DFT results

PBEsol ΔSCF on r²SCAN+rVV10 geometries run on bare Ge(100), with buckled dimers (p(2×2)), surface Ge atom (bonded to 2 Ge, and to N of the adsorbate; 0.7 Å below the adsorbate-free surface's top heavy atom) beside reacted NH (inserted into a surface Ge-Ge bond), coverage 0.78 per nm² (remark: a 3p hole stands in for the 3d one; other products may be lower; less sure, as electrons probably drifted into a level that the hole pulls down) finished: Ge 3d5/2 BE (vs. E_vac of the adsorbate-free surface, one-point calibration to experiment) = 34.29 eV, Ge 3d5/2 relative binding energy (substrate line set to zero) = 0.46 eV
PBEsol ΔSCF on r²SCAN+rVV10 geometries run on bare Si0.5Ge0.5(100), with buckled dimers (p(2×2)), surface Ge atom (bonded to 3 Si, and to C of the adsorbate; 0.5 Å below the adsorbate-free surface's top heavy atom) beside intact adsorbed RuCp2, coverage 0.82 per nm² (remark: its lab check passed, but had no case like this; one random arrangement of the alloy; partly dissociated, with a bond stretched by over 18%; a 3p hole stands in for the 3d one) finished: Ge 3d5/2 BE (vs. E_vac of the adsorbate-free surface, one-point calibration to experiment) = 33.90 eV, Ge 3d5/2 relative binding energy (substrate line set to zero) = -0.02 eV
RPBE ΔSCF on r²SCAN+rVV10 geometries run on pristine Pt(111), Ge atom (in GeH3; bonded to 3 H, and to Pt of the surface) of the adsorbed product of the step GeH4 → GeH3* + H*, at a coverage of 0.94/nm² (remark: its lab check passed, but had no case like this; the program warned about the relaxation's electronic state; a 3p hole stands in for the 3d one; the product may have lower forms) finished: EB(Ge 3d5/2) (EF = 0, calibrated to one experimental line) = 28.94 eV